First-principles data

Task: estimate the r2SCAN+rVV10 result for a slab model of the monoclinic Hf0.5Zr0.5O2 (100) surface (P21/c, free-standing, 6 cation layers) (Hf and Zr in alternate planes, with 3 H2O taken up on each face per 27 Å² cell) (remark: not checked against measurements).
Answer: ECN of cation layer 1 from each surface, averaged over the two sides 6.8, ECN of cation layer 2 from each surface, averaged over the two sides 6.8 and ECN of cation layer 3 from each surface, averaged over the two sides 6.8

Task: estimate the r2SCAN+rVV10 result for a free-standing (100) film of 6 cation layers cut from antipolar orthorhombic (Pbca) HfO2 (indexed on a 10.0 × 5.2 × 5.0 Å cell, with 1 HF taken up on each face per 26 Å² cell) (remark: not checked against measurements).
Answer: ECN of cation layer 1 from each surface, averaged over the two sides 5.9, ECN of cation layer 2 from each surface, averaged over the two sides 6.8 and ECN of cation layer 3 from each surface, averaged over the two sides 6.9

Task: estimate the r2SCAN+rVV10 result for a substrate-free ZrO2 film 6 cation layers thick, cut parallel to the (001) plane of the tetragonal P42/nmc crystal (indexed on a 3.6 × 3.6 × 5.2 Å cell, with 1 × (O added as a peroxide) on each face per 26 Å² cell) (remark: not checked against measurements).
Answer: ECN of cation layer 1 from each surface, averaged over the two sides 5.9, ECN of cation layer 2 from each surface, averaged over the two sides 6.3 and ECN of cation layer 3 from each surface, averaged over the two sides 6.4

Task: estimate the r2SCAN+rVV10 result for free-standing TiO2 in the rutile structure (P42/mnm, (101) slab, thickness = 6 cation layers) (2×1 cell, with 1 NH3 taken up on each face per 50 Å² cell) (remark: not checked against measurements).
Answer: ECN of cation layer 1 from each surface, averaged over the two sides 4.5, ECN of cation layer 2 from each surface, averaged over the two sides 5.7 and ECN of cation layer 3 from each surface, averaged over the two sides 5.9

Task: estimate the r2SCAN+rVV10 result for a free-standing (10-10) film of 6 cation layers cut from wurtzite (P63mc) ZnO (bare) (remark: not checked against measurements).
Answer: ECN of cation layer 1 from each surface, averaged over the two sides 3.4, ECN of cation layer 2 from each surface, averaged over the two sides 4.0 and ECN of cation layer 3 from each surface, averaged over the two sides 4.0